Simulation summary

Within ωB97M-V//ωB97X-D3(BJ), the gas-phase reaction e + SnF3Br → SnF3 + Br⁺ + 2e (remark: not checked against measurements) is found to have a thermodynamic threshold (T = 0 K) of 14.67 eV.

Within rev-vdW-DF2, the band of the scissor of CH2 bonded to C and N (mixed with the antisymmetric deformation of CH3 bonded to N; 2 modes per cell) at the reacting site after the step N-H* + Hf(NEtMe)4 → N-Hf(NEtMe)3* + HNEtMe on β-Si3N4(0001) with 6.0 NH2/nm² and 6.0 NH/nm² (1.5 nm² cell) (remark: not checked against measurements; the product may have lower forms) is found to have a surface-normal component of the infrared intensity per cell of 0.2 km/mol.

the aqueous conversion of [Sr(C4H4O6)(H2O)6] (dodecahedral, singlet, ligand bound by 2 carboxyl O, protonated at alcohol O ×2) to [Sr(C4H4O6)(H2O)5] (square antiprismatic, singlet, ligand bound by 2 alcohol OH and 1 carboxyl O, protonated at coordinated alcohol O ×2) (balanced by liquid water; ligand, in any protonation state: L-tartrate) was studied in ωB97M-V/SMD//B3LYP-D4 with 12 explicit outer waters and a learned potential's vibrations (remark: not checked against measurements; unsure by about 10 kJ/mol), where its standard Gibbs energy difference (products − reactants) at 25 °C equals 3.0 kJ/mol.

Within r2SCAN, Cu on Al's site in RhAl in Pm-3m is found to have a relaxation volume V_rel calculated with a supercell of 216 lattice sites of -1.8 Å³, a shortest defect–Rh distance of 2.61 Å and a Bader charge on the Cu point-defect atom of 0.14 e.

Within rev-vdW-DF2//r2SCAN+rVV10, H2 adsorbed on hydroxylated monoclinic ZrO2(-111), with 4.5 bridging OH per nm², carrying the product of O-H* + Ru(tmm)(CO)3 → O-Ru(CO)3(tmm·H)* (1.33 nm² cell) (remark: not checked against measurements) is found to have a molecular adsorption energy (negative if bound) of -0.13 eV.

the decomposition of adsorbed Mo(HI)NI2 to adsorbed MoNI2 and HI over the Mo/N-terminated (001) surface of β-Mo2N was studied in harmonic transition-state theory on optB88-vdW//rev-vdW-DF2 (remark: the same calculation in rev-vdW-DF2 missed its lab check on barriers; a lower path, on which other bonds change too, may exist; only an estimate, as no saddle converged), where its decadic logarithm of the forward rate coefficient in s⁻¹ at 200 °C equals 5.5, its decadic logarithm of the forward rate coefficient in s⁻¹ at 300 °C equals 6.8, its decadic logarithm of the forward rate coefficient in s⁻¹ at 400 °C equals 7.6 and its log10 of the backward rate constant in site⁻¹ s⁻¹ at 300 °C and unit coverages equals 4.3.

Within HSE06 on r2SCAN geometries, an O atom (bonded to 1 In and 2 Ga; 2.78 Å from the defect) at interstitial H (charge -1; as H on metal; nearest metals Zn at 1.8 Å, In at 1.9 Å, Zn at 2.8 Å, Ga at 3.0 Å and Zn at 3.2 Å) in amorphous In-Ga-Zn oxide (In:Ga:Zn = 1:2:1) (remark: such values missed their lab check; a learned potential made the glass; usually not the lowest form at this charge; includes a lasting rearrangement of the glass) is found to have a C_Q (e²qQ/h) of ¹⁷O of 3.98 MHz.

A free-standing 0.39 nm thick (001) film of MoSi2 in I4/mmm (3 atomic layers, both faces Si-terminated and cut 1.29 Å above the next Mo layer, 300 K, current along [010]) was studied in RPBE on rescaled r2SCAN geometries (remark: not checked against measurements; the relaxation wasn't fully converged; functionals differ widely on its moments), where its ballistic conductance per unit width at E − EF = -0.2 eV equals 7.40 G₀/nm, its ballistic conductance per unit width at E − EF = -0.1 eV equals 7.90 G₀/nm, its ballistic conductance per unit width at E − EF = +0.1 eV equals 7.95 G₀/nm and its ballistic conductance per unit width at E − EF = +0.2 eV equals 6.60 G₀/nm.

the gas-phase reaction e + W(CF3)Cl5 → W(CF3)Cl4 + Cl⁺ + 2e was studied in ωB97M-V//ωB97X-D3(BJ) (remark: not checked against measurements), where its thermodynamic threshold (T = 0 K) equals 15.00 eV.

Within r2SCAN on r2SCAN+rVV10 geometries, a surface Hf atom (bonded to 6 O, and to I of the adsorbate; 3.1 Å below the adsorbate-free surface's top heavy atom) beside intact adsorbed HfI4 on OH-terminated amorphous HfO2 (6.7 OH nm⁻²) (coverage 0.84 per nm²) (remark: one small patch, and a learned potential made the glass) is found to have a ground-state Bader charge of Hf of 2.63 e and a Bader atomic charge q(Hf) in the core-hole final state, hole charge counted of 2.75 e.

The reaction Mo(cht)(CO)3 → C10H7MoO3* + H* (by C-H scission; Mo(cht)(CO)3 = tricarbonyl(cycloheptatriene)molybdenum) on clean C54-TiSi2(001) surface (1.57 nm² cell) was studied in rev-vdW-DF2//r2SCAN+rVV10 (remark: not checked against measurements; other bonds change too; the slab has a lower form), where its reaction energy from the separated reactants to the adsorbed products equals -2.23 eV.

Within r2SCAN ΔSCF on r2SCAN+rVV10 geometries, a surface Ti atom (bonded to H and 5 N; 0.1 Å below the adsorbate-free surface's top heavy atom; one of 4 alike) beside reacted trisilylamine (rearranged) on clean TiN(100) (coverage 0.86 per nm²) (remark: its lab check passed, but had no case like this; other products may be lower) is found to have a titanium 2p3/2 core-electron binding energy shift (ΔCEBE) from the same level in the substrate of -0.01 eV, a Ti 2p3/2 BE shift from the substrate line (initial-state part only) of 0.05 eV and a final-state relaxation term in BE(Ti 2p3/2) − BE(substrate Ti 2p3/2) of -0.06 eV.

Y on In's site in ZnInGaO4 in R3m was studied in DD-RSH-CAM, where its lowest charge state that is stable equals 0.00 e.

wurtzite AlN with 16.7% Mg and 16.7% Si on the cation sublattice ((0001) film at +1% biaxial strain, one quasi-random Al32Mg8Si8N48 cell) was studied in PBEsol (remark: not checked against measurements), where its static relative permittivity εr normal to c at constant strain equals 8.85 and its static k value along c at fixed strain equals 10.27.

the Σ5 (430)/(100)[001] asymmetric tilt grain boundary in bcc Mo was studied in PBEsol + Landauer transport (remark: the same calculation in r2SCAN missed its lab check), where its AR equals 0.902 fΩ m², its mean electron reflectivity seen from the (430) grain equals 51.9 %, its mean electron reflectivity seen from the (100) grain equals 53.9 % and its Landauer G/A equals 0.5862 ×10¹⁵ S/m².

the reaction Pt(CH2)(CH3)2(Cp)* → Pt(CH3)2(Cp)* + CH2* on Si-terminated PtSi(011) (axes b < a < c) was studied in rev-vdW-DF2, where its Pt–C distance in the transition state, breaking bond equals 3.47 Å, its imaginary frequency of the transition state (magnitude, rigid slab) equals 124 cm-1, its net adsorbate charge at the transition state from Bader analysis equals -1.92 e and its E_ZPE(TS) − E_ZPE(IS) equals -0.07 eV.

Within transition-state theory with Eckart tunneling on PBE0-D3(BJ)//ωB97X-D3(BJ), WCl5 + SiH4 → W(SiH3)Cl4 + HCl (silylation, gas phase) (remark: not checked against measurements; strong spin-orbit coupling is left out) is found to have a log10 of the high-pressure-limit rate constant (cm³ molecule⁻¹ s⁻¹) at 100 °C of -26.3, a log10 of the high-pressure-limit rate constant (cm³ molecule⁻¹ s⁻¹) at 200 °C of -23.4, a log10 of the high-pressure-limit rate constant (cm³ molecule⁻¹ s⁻¹) at 300 °C of -21.5 and a log10 of the high-pressure-limit rate constant (cm³ molecule⁻¹ s⁻¹) at 400 °C of -20.1.

A Zn atom (bonded to 4 O at 1.94 to 2.03 Å) in amorphous 1:1:2 indium-gallium-zinc oxide (defect-free, quenched sample 5) was studied in r2SCAN (remark: such values missed their lab check; a learned potential made the glass), where its ⁶⁷Zn quadrupole coupling constant (C_Q) equals -20.3 MHz and its ηQ equals 0.64.

Within r2SCAN + T-matrix and Boltzmann transport, an As-on-Ga substitution in corundum-type Ga2O3 (charge +2, no free-carrier scattering, 1e20 defects/cm³, 300 K, relaxation-time approximation) (remark: this method missed its lab check on dopants that give free carriers; the defect's scattering is probably a little low) is found to have a vibrational frequency below which modes carry 50% of the phonon heat flux of 2.5 THz and a cutoff phonon mean free path for 50% accumulation of κ_lat of 69 nm.

the gas-phase reaction GaMe2F → GaMeF + Me was studied in a collision-limit estimate on ωB97M-V//PBE0-D3(BJ) (remark: not checked against measurements), where its upper bound on log10(k∞/s⁻¹) at 200 °C equals -16.5, its upper bound on log10(k∞/s⁻¹) at 300 °C equals -10.5 and its upper bound on log10(k∞/s⁻¹) at 400 °C equals -6.2.

Within PBEsol, orthorhombic Hf0.5Zr0.5O2 (Pbcn, nonpolar) doped with 6.25 cation% Sc and 3.12 anion% F (stress-free, one quasi-random Hf15Zr15Sc2O62F2 cell) (remark: not checked against measurements) is found to have an energy difference from the polar Pca2_1 phase, E − E(Pca2_1) of 90.4 meV per formula unit.

Within ωB97M-V//ωB97X-D3(BJ), the gas-phase dissociative ionization e⁻ + HfI(NMe2) → HfI + NMe2⁺ + 2 e⁻ (remark: not checked against measurements; a ground state's spin is unsure; the ion is taken intact, though it has a lower isomer) is found to have a thermodynamic threshold (T = 0 K) of 12.93 eV.

Within HSE06, interstitial H in a stack of monoclinic HfO2(010) between Mo(110) electrodes with 5.6 more O per nm² (4.1 Å from the electrode's outer plane at interface 1, in the monoclinic HfO2, 9.4×10¹³ per cm²) (remark: one site in one model; the defect moves or rebonds away from this site; only its sign was checked against measurements) is found to have a ΔΦB,n (> 0 when the effective work function increases) of 0.01 eV.

Within DD-RSH-CAM, an Y-on-Al substitution in sapphire (Al2O3) (remark: the carriers may be the host's own) is found to have a 0–0 transition energy for electron capture starting from charge state +1 of 8.29 eV, a reorganisation energy λ for electron capture by a centre of charge +1 of 1.88 eV, an avg. phonon energy (e⁻ capture at q = +1) of 75 meV, a lower-bound Huang-Rhys factor for capture of an electron by the defect with charge +1 of 25.1, a classical electron capture barrier ΔEb (initial charge +1) of 5.45 eV and a PL peak position for radiative electron capture by the +1 charge state of 6.40 eV.

the proton dissociation step [In(NH3)(H2O)5]^3+ <=> [In(NH3)(OH)(H2O)4]^2+ + H^+ in water was studied in ωB97M-V/SMD//B3LYP-D4 with no outer waters and a literature proton hydration energy (remark: this method missed its lab check; the method's mean absolute error on like measurements is 4.1 log units), where its ionisation constant pKa at 25 °C equals -0.9 and its standard Gibbs energy of reaction (ΔrG°) at 25 °C equals -5.1 kJ/mol.

N-site-doped GaN (P63mc, [Ge]/([Ge]+[N]) = 6.25%, N_Ge = 2.7×10²¹ cm⁻³) (periodic array of neutral dopants, at the undoped r2SCAN lattice, no spin-orbit coupling) was studied in HSE06 on r2SCAN geometries (remark: not checked against measurements; the valence band edge is ill-defined), where its computed mean energy of the second-lowest minority-spin impurity band in the gap (above the valence band edge) equals 1.27 eV, its computed bottom of the second-lowest minority-spin impurity band in the gap (above the valence band edge) equals 0.94 eV, its computed top of the second-lowest minority-spin impurity band in the gap (above the valence band edge) equals 2.94 eV, its filling of the second-lowest minority-spin impurity band in the gap equals 89 %, its share on Ge of the second-lowest minority-spin impurity band in the gap equals 33 % and its projection of the second-lowest minority-spin in-gap impurity band onto the atoms adjacent to Ge equals 28 %.

a 3-atom Mo cluster on bare RuO2(110) (lowest form found, unreacted with the surface) was studied in r2SCAN+rVV10 (remark: this method missed its lab check; rests on an intact structure that is metastable against reacting with the surface; the slab's magnetism may be an artefact), where its energy gain per atom on clustering of isolated adatoms (positive if clustering is favourable) equals 0.92 eV, its formation energy per atom with respect to bulk metal equals 0.78 eV and its mean adsorption energy per atom relative to free atoms (positive = exothermic) equals 5.21 eV.

Within PBEsol on r2SCAN+rVV10 geometries, an orthorhombic (Pca2_1) Hf0.5Zr0.5O2(001) ferroelectric capacitor with Zr(0001) electrodes at zero bias (8 cation planes thick, ordered alloy, hcp Zr strained to fit the film, abrupt single-domain model, polarization counted from cubic fluorite) (remark: the same calculation in r2SCAN+rVV10 missed its lab check; the electrode is strained by up to 6.6%; an electrode reconstructed; includes any change in the interface's bonding) is found to have a ferroelectric modulation of the electron barrier height (polarisation away from minus towards the electrode) of -0.43 eV.

The recoil ejection of SiHCl from the surface of HCl/Si(100) at a coverage of 5.1 HCl per nm² (starting from the clean p(2×2) buckled-dimer surface) (kick along the outward normal to the group SiHCl as a whole, which has 2 Si-Si bonds to the surface and whose Si lies 1.93 Å below the highest atom, 1.18 nm² cell at 0 K) was studied in r2SCAN+rVV10 on r2SCAN geometries (remark: the same calculation in r2SCAN missed its lab check on differences between elements' cohesive energies), where its frozen-geometry removal energy E_rem of neutral SiHCl equals 4.63 eV.

Within HSE06 ΔSCF on r2SCAN geometries, an O atom (neighbours Zn at 1.84 Å (which has 3 O), Zn at 1.96 Å (4 O), Zn at 1.99 Å (3 O), Zn at 2.03 Å (4 O); 1.88 Å from the defect) at an O vacancy (charge 0; the missing O was bonded to 1 In and 4 Zn; nearest metals Zn at 1.7 Å, Zn at 1.7 Å, In at 2.3 Å, Zn at 2.3 Å and Zn at 2.4 Å) in amorphous indium-zinc oxide (1:5 In:Zn) (remark: not checked against measurements; a learned potential made the glass; it may ionize in a larger cell) is found to have an O 1s core-level shift (CLS) from the mean O binding energy in the pristine film of 0.12 eV.

Within r2SCAN on HSE06 geometries, an interstitial O atom complexed with an interstitial O atom in 4H-SiC in No. 186 (4H polytype, charge +1, spin 1/2, about Cs symmetry, nucleus: O with 1 C at 1.39 Å and 2 Si at 1.70 to 1.71 Å, part of the defect, 1.39 Å from the atom with the most spin) (remark: this charge is never the stable one) is found to have a quadrupolar coupling constant χ of oxygen-17 of 9.28 MHz and an atomic spin population (Voronoi partitioning) of 0.038 electrons.

dissociative ionization of gas-phase ZrCl(OH) by electron impact to give Zr(OH)⁺ + Cl + 2e⁻ was studied in r2SCAN-D4//ωB97X-D3(BJ) (remark: not checked against measurements; a ground state's spin is unsure), where its thermodynamic threshold (T = 0 K) equals 11.42 eV.